Simulation summary

compound & symmetry & system & method & remark & result \\
\hline
SrBeF4 & P21/c & (11-1) surface, ending in F (out of 3 F) over 2 F (out of 3 F) and Sr & DFT (r2SCAN) & - & occupied surface-state energy relative to the VBM 0.49 eV; depth of empty surface states below the conduction band minimum 0.32 eV; directionally averaged tensile surface stress 1.4 N/m \\
orthorhombic LaTiO$_3$ & No. 62 & V$_{\mathrm{O}}$ migration, ion charge: -2, path: the easiest that leads in all three directions & r2SCAN+U on a learned potential's paths & - & energy barrier for 3D migration 1.38 eV \\
ZnGaAlO$_4$ & No. 74 & N dopant on an O site (N$_{\mathrm{O}}$), lattice site 8i, frac. coords [0.23, 0.25, 0.02] & r2SCAN with HSE06 band edges & - & unpaired-spin count for q = +3 0.00; unpaired-spin count for q = +2 1; unpaired-spin count for q = +1 2; unpaired-spin count for q = 0 1; unpaired-spin count for q = -1 0.00 \\
Sr$_6$Y$_2$Ga$_4$O$_{15}$ & No. 5 & Y-on-Ga antisite defect (Y$_{\mathrm{Ga}}$), Wyck. 4c, x/a = 0.01, y/b = 0.51, z/c = 0.23 & hybrid DFT (HSE06) & further charges may be stable & (2+/0) defect level above the top of the valence band 1.05 eV; (2+/0) defect level below the bottom of the conduction band 4.18 eV; (0/2-) defect level above the top of the valence band 4.73 eV; (0/2-) defect level below the bottom of the conduction band 0.50 eV \\
C$_4$H$_6$DyFO$_6$(001) surface & No. 12 & top layer 2 H, then O and 2 O, from the bulk band edges & r2SCAN+rVV10 & 4f levels left out & electron affinity (EA) 1.68 eV \\
Sr$_4$BiI$_5$ & No. 12 & Bi self-interstitial (Bi$_{\mathrm{i}}$), at the defect's most favorable μ limit & r2SCAN+rVV10 with HSE06 band edges & further charges may be stable & defect formation energy at mid-gap 1.82 eV \\
ZrTiO4 & P2/c & Cl on O's site, site 4g at 0.24 0.08 0.59 & hybrid DFT (HSE06) & further charges may be stable & (+/0) defect level above the top of the valence band 3.98 eV; (+/0) defect level below the bottom of the conduction band 0.76 eV \\
Ra2SrSe3 & P-3m1 & Sr vacancy & r2SCAN+rVV10 with HSE06 band edges & - & unpaired-spin count for q = -1 1; unpaired-spin count for q = -2 0.00 \\
CaGa$_2$Se$_4$ & No. 70 & N dopant on a Se site (N$_{\mathrm{Se}}$), site multiplicity 32, Wyckoff letter h, frac. coords 0.0 0.09 0.25 & r2SCAN with HSE06 band edges & further charges may be stable & FWHM at 300 K of the luminescence from electron capture by a centre of charge 0 0.46 eV \\
Ta$_2$Au(001) surface & No. 136 & top layer half a plane of Ta, then Ta$_6$Au$_5$ & DFT (r2SCAN) & - & directionally averaged tensile surface stress 3.0 N/m \\
SrRh2 & Fd-3m & (100) surface, ending in 2 Rh over Sr & DFT (r2SCAN) & - & E$_{vac}$ − E$_F$ 3.79 eV \\
La$_3$FeInS$_7$(10-10) surface & No. 173 & top layer half a plane of Fe, then S, S, S, La, LaS, InS, La, S, S, S, S, La, InS, LaS, La, S, S, S, 2 Fe and S, from the bulk band edges & DFT (r2SCAN) & - & electron affinity (EA) 4.14 eV \\
BeSe(100) surface & No. 136 & top layer Be, then Se, from the bulk band edges & hybrid DFT (HSE06) & - & electron affinity (EA) 2.79 eV \\
Cd4OS3 & Pmn21 & O vacancy, in the growth that favours it most & r2SCAN with HSE06 band edges & further charges may be stable & defect formation energy at mid-gap 0.50 eV \\
Sc3InS6 & R3 & Sn on In's site, in the growth that favours it most & r2SCAN with HSE06 band edges & - & charge-state +1 formation energy (E$_F$ at the VB maximum) -1.13 eV; charge-state 0 formation energy (E$_F$ at the VB maximum) 0.46 eV; charge-state -1 formation energy (E$_F$ at the VB maximum) 2.08 eV \\
vacancy-ordered double perovskite Cs$_2$SnI$_6$(331) surface & - & top layer 2 I (out of CsI$_3$), then CsI (out of CsI$_3$) and Sn & r2SCAN+rVV10 & - & outward shift δz of outer I atoms with respect to mid-slab -0.03 Å \\
KBOF2 & P21/c & K vacancy, site 4e at 0.1 0.09 0.43 & r2SCAN with HSE06 band edges & further charges may be stable & (0/-) defect level above the top of the valence band 2.55 eV; (0/-) defect level below the bottom of the conduction band 5.56 eV \\
InGeS$_3$ & No. 162 & In-site vacancy (V$_{\mathrm{In}}$) & hybrid DFT (HSE06) & further charges may be stable & (2-/3-) defect level above the top of the valence band 1.39 eV; (2-/3-) defect level below the bottom of the conduction band 0.52 eV \\
β-Ga$_2$O$_3$ & No. 12 & complex of an O-site vacancy and a Be dopant on a Ga site (V$_{\mathrm{O}}$–Be$_{\mathrm{Ga}}$) & DFT (r2SCAN) & - & metastable (+/0) defect level above the top of the valence band 3.17 eV; metastable (0/-) defect level above the top of the valence band 2.11 eV \\
Y$_6$P$_5$Se(10-1) surface & No. 12 & top layer Y$_6$P$_5$Se, then Y$_6$P$_5$Se & DFT (r2SCAN) & - & surface energy per unit area 0.79 J/m2 \\
SrSbAsO$_6$(0001) surface & No. 149 & top layer half a plane of Sr, then 3 O, from the bulk band edges & DFT (r2SCAN) & - & VBM depth below vacuum 4.65 eV \\
AlN & - & Ru dopant on an Al site (Ru$_{\mathrm{Al}}$) & r2SCAN with HSE06 band edges & - & unpaired-spin count for q = +3 2; unpaired-spin count for q = +2 1; unpaired-spin count for q = +1 0.00; unpaired-spin count for q = 0 1; unpaired-spin count for q = -1 2; unpaired-spin count for q = -2 3 \\
Ag$_2$HgGeTe$_2$Se$_2$(100) surface & No. 5 & top layer Ag, then Te & r2SCAN+rVV10 & - & surface energy per unit area 0.33 J/m2 \\
Sr$_2$Cr$_3$O$_8$(001) surface & No. 2 & top layer Sr, then 4 O & r2SCAN+U & - & local magnetic moment of the topmost Cr atoms 1.74 μB \\
Y$_3$CuGeS$_7$ & No. 173 & Mg dopant on an Y site (Mg$_{\mathrm{Y}}$) & hybrid DFT (HSE06) & further charges may be stable & (0/-) defect level above the top of the valence band 0.52 eV; (0/-) defect level below the bottom of the conduction band 2.34 eV \\
V$_{0.5}$Ti$_{1.5}$GaC & No. 194 & statistically disordered mixed crystal & DFT (r2SCAN) & - & mean atomic volume 13.1 Å3/atom \\
Cu6SnWSe8 & F-43m & W on Sn's site & r2SCAN with HSE06 band edges & further charges may be stable & luminescence band width at 300 K for capture of a hole by the defect with charge +1 0.20 eV \\
Ti$_2$Ni$_2$Ir$_2$ZnAl(100) surface & No. 115 & top layer TiNiIrZn, then TiNiIrAl & DFT (r2SCAN) & - & E$_{vac}$ − E$_F$ 4.39 eV \\
Mg$_{0.75}$Cd$_{0.25}$Se & No. 186 & statistically disordered mixed crystal & hybrid DFT (HSE06) & - & calculated bandgap 3.04 eV \\
GaAlP$_2$(11-20) surface & No. 160 & top layer GaAlP$_2$, then GaAlP$_2$, from the bulk band edges & hybrid DFT (HSE06) & - & VBM depth below vacuum 5.97 eV \\
monoclinic ZrO$_2$ & - & complex of a Si dopant on a Zr site and a C dopant on an O site (Si$_{\mathrm{Zr}}$–C$_{\mathrm{O}}$) & hybrid DFT (HSE06) & the host may rearrange around C_O–Si_Zr(+6); C_O–Si_Zr(+6) may not be converged; shallow levels aren't counted & max. stable charge state 6 e \\
α-quartz SiO$_2$ & No. 154 & complex of a Hf dopant on a Si site and an As dopant on a Si site (Hf$_{\mathrm{Si}}$–As$_{\mathrm{Si}}$) & hybrid DFT (HSE06) & As_Si–Hf_Si(-1) has rearranged away from the named sites; the host may rearrange around As_Si–Hf_Si(-1) & metastable (0/-) defect level above the top of the valence band 3.50 eV; metastable (0/-) defect level below the bottom of the conduction band 4.28 eV \\